Computed values

r²SCAN-D4/SMD//B3LYP-D4 run on oxidation of the SiGe model compound Si(GeH₃)F₂–H at the Si–H bond with HO₂⁻ in aqueous solution, 1 M etchant, 3 extra explicit solvent waters, competing path to the lowest found, oxidation in multiple steps (remark: this method missed its lab check; rough, as a constrained structure stands in for a saddle) finished: free energy of activation ΔG_act (25 °C, max. rise from reactants or any prior minimum) = 21.8 kJ mol⁻¹
r²SCAN-D4/SMD//B3LYP-D4 run on breaking of the Si–N linkage by the OH⁻ ion in water for hydrogen-rich nitride or polysilazane modeled as the SiH(NH₂)₂-NHSiH₃ cluster, 3 extra explicit H2O, [etchant] = 1 M, associative pathway (remark: this method missed its lab check; ωB97M-V's Si-N barriers are far below those from measured etch rates) finished: free energy of activation ΔG_act (25 °C, max. rise from reactants or any prior minimum) = 51.5 kJ mol⁻¹, base-10 logarithm of the per-bond Eyring rate in s⁻¹ at 25 °C and an etchant concentration of 1 mol L⁻¹ = 3.8